Computed values

| Formula | Symmetry | Case | Method | Remark | Result |
|---|---|---|---|---|---|
| Cu | Fm-3m, cubic | Si-F pair (Si on Cu's site and F on Cu's site), 1.80 Å pair in a 108-site cell, parent sites 2.53 Å apart, 4 host atoms common to both first shells | r2SCAN meta-GGA | - | change in relaxation volume upon pair formation 2.4 Å³; largest displacement among the host lattice atoms 0.13 Å; Bader charge on Si 0.64 e; minimum Si-Cu distance 2.44 Å; off-centre shift of silicon relative to its lattice site 0.13 Å; Bader charge on F -0.89 e |
| 4H-SiC | - | Sb atom occupying a Si lattice site (Sb_Si), 4H phase, 1×10²⁰ cm⁻³ defects on Si h sites, charge state +1, without free-carrier scattering, orientationally averaged | r2SCAN + T-matrix and Boltzmann transport | this method missed its lab check on dopants that give free carriers; the defect's scattering is probably a little low | lattice thermal conductivity at 300 K with defect scattering from force-constant changes only 363 W/mK |
| amorphous sp²-BN | - | one Ne atom, diffusion bottleneck of a single cell, in an B7N7 ring, centered 2.01 Å from the closest atom of the guest-free glass, closest contact d(Ne–N) = 2.27 Å | r2SCAN+rVV10 | not checked against measurements; the glass is a bond-switching model | ETS − E_gas for permeation (TS: highest point of the easiest path through the glass, gas: free-gas reference state) 1.94 eV; bottleneck energy of the easiest diffusion path through the glass, relative to the most stable site 2.12 eV; ZPE correction to the permeation barrier 0.04 eV |
| low-density amorphous InGaZnO4 (4.75 g/cm³) | - | O atom (bonded to 2 In and 1 Zn at 1.91 to 2.10 Å), melt-quench model no. 8, without defects | r2SCAN with semicore states | such values missed their lab check; a learned potential made the glass | electric quadrupole coupling constant C_Q of the O-17 nucleus 3.73 MHz |
| TaBr⁻ formation by electron attachment to gas-phase TaBr2 with loss of a neutral bromine atom | - | - | B2GP-PLYP-D3(BJ)//ωB97X-D3(BJ) | not checked against measurements; includes a large, rough spin-orbit shift; a ground state's spin is unsure | thermodynamic threshold (T = 0 K) 3.24 eV |
| aqueous cleavage of the Si-O bond of Si(OSi(OH)3)F2-OSi(OH)3 (a cluster model of SiO2) by HF | - | with 3 extra explicit water molecules and 1 M etchant, via an associative route | ωB97M-V/SMD//B3LYP-D4 | this method missed its lab check | contribution of the gas-phase electronic energy to Δ‡G at T = 25 °C 2.6 kJ mol⁻¹; continuum solvation contribution to the Gibbs energy of activation at 25 °C -34.4 kJ mol⁻¹; ZPE contribution to ΔG‡ at 25 °C 8.7 kJ mol⁻¹; thermal enthalpy part of the Gibbs energy barrier at 25 °C -4.3 kJ mol⁻¹; contribution of the entropy of activation to ΔG‡ at 25 °C (−TΔS‡) 63.5 kJ mol⁻¹ |
| Ru vacancy in a stack of amorphous SiO2 between Ru(0001) electrodes with 1.1 more O per nm² | - | topmost electrode plane facing the oxide at interface 1, 1 O + 9 Ru ligands, Ns = 10.5×10¹³ cm⁻² | DFT (PBEsol) | one site in one model; not checked against measurements | formation energy at the electrode's Fermi level (against hcp Ru) 1.25 eV |
| Si(111) with H termination away from the reaction site | - | reaction SiCl4(g) → SiCl3* + Cl* (dissociative adsorption) at two neighbouring top atoms (bare Si and bare Si), lateral cell area of 1.15 nm² | HSE06-D3(BJ)//r2SCAN+rVV10 | r2SCAN+rVV10 missed its lab check on barriers | Ea from the adsorbed state 0.44 eV; apparent activation energy (TS relative to the separated reactants) -0.09 eV; reverse barrier 2.80 eV; energetic span of the reaction path (largest rise from any state to a later one) 0.44 eV |
| single gas-phase pair of neutral Ar and I atoms | - | lowest-energy state found, zero impact parameter, as a function of c.m. collision energy | scalar-relativistic MP2 | not checked against measurements | closest-approach distance at 1000 eV 0.601 Å; closest-approach distance at 3000 eV 0.4051 Å |
| amorphous phase of In-Ga-Zn-O with 10:1:1 cation stoichiometry | - | O atom (bonded to 3 In; 3.43 Å from the defect) at an O vacancy holding one H (charge +1; as H on metal; the missing O was bonded to 3 In; nearest metals In at 1.9 Å, In at 2.2 Å, In at 2.8 Å, In at 3.3 Å and In at 3.6 Å) | HSE06 on r2SCAN geometries | such values missed their lab check; a learned potential made the glass | electric quadrupole coupling constant C_Q of the O-17 nucleus 4.30 MHz |
| interstitial H in a non-crystalline In-Ga-Zn mixed oxide (In:Ga:Zn = 2:1:3 by moles of metal) | - | averaged over sites, EF = CBM, ½H2 reference | HSE06 (relaxed in HSE06) | a learned potential made the glass; not checked against measurements | formation energy in charge state +1 -0.77 eV; formation energy in charge state -1 (hydride configurations only for charge -1) 1.18 eV |
| CH3CH2OH* + F* -> CH3CH2O* + HF* on Mo (110) | - | - | harmonic transition-state theory on r2SCAN+rVV10//rev-vdW-DF2 | the same calculation in rev-vdW-DF2 missed its lab check on barriers | log10 of the reverse rate constant in s⁻¹ at 300 °C, per site at unit coverages 9.2 |